DFT results

At the HSE06 level, Mn3Al2B2 in Cmmm (spins ferromagnetic) shows a DOS near EF (about ±0.4 eV) of 0.227 states/eV per atom, a near-EF spin polarization of -20.11 % and a maximum spin magnetic moment on a single atom of 3.154 μ_B. According to SevenNet-l3i5+D3(BJ) (machine-learned potential), C4H12Br4FeN in #216 has a heat of formation of -0.36 eV per atom. According to rVV10, MgSbAlTe4 in #82 (remark: doubtful: the gap is so narrow that the bands may be crossed or inverted) has a theoretical smallest direct gap of 0.654 eV. At the rVV10 level, bcc Ar shows an atomic volume of 34.5 Å³/atom. At the PBEsol level, layered perovskite Sr2RuO4 shows a heat of formation of -2.23 eV per atom. At the vdW-DF-cx level, YRu2Zn3 in #191 shows a DOS near EF (about ±0.2 eV) of 0.687 states/eV per atom. At the rev-vdW-DF2 level, NbWS2Se2 in #6 shows a heat of formation of -0.88 eV per atom. At the r2SCAN level, Pd8CuAuIn6 in #139 (-0.5% uniaxial strain along [100]) shows an atomic volume of 16.8 Å³/atom. According to r2SCAN, K6Na6BiSb3 in #8 has a theoretical smallest direct gap of 0.691 eV. According to PET-OMat-S (machine-learned potential), Mn2FePb3 in Cmmm has a lowest zone-center optical phonon frequency (negative if imaginary) of 43.12 cm-1. According to r2SCAN, ScInN2 in R-3m has a density of 6.458 g/cm3, a mean NN distance of 2.278 Å, an a of 3.265 Å, a c-axis lattice parameter of 15.69 Å and an average In-site bond length (6 nearest neighbors) of 2.328 Å. According to r²SCAN+rVV10, CsTiS2 in R3m has a heat of formation of -1.61 eV per atom. According to PET-OMAD-S (machine-learned potential), ordered Nb3In0.5Ga0.5 in #200 (+2.4% uniaxial strain along [111], other dimensions held) has a strain energy of 5.580 meV per atom and an applied uniaxial stress (σ > 0 for tension) of 4.091 GPa. At the r2SCAN level, LaIn2BiTe4 in #10 shows an atomic volume of 35.9 Å³/atom. At the PET-OMat-S+D3(BJ) (machine-learned potential) level, C6H2Br2N2O in #19 (at 1 GPa) (remark: without LO-TO splitting) shows an ω_max(Γ) of 3173 cm-1. According to r²SCAN+rVV10, AgBiTe2 in R-3m (started as P-3m1) has a heat of formation of -0.19 eV per atom.